Computed values

Hf2ZrTiO8 (I-42m), neutral oxygen vacancy (3-fold site), 24-atom cell, chemical potentials of the pure elements by r2SCAN meta-GGA => formation energy 6.44 eV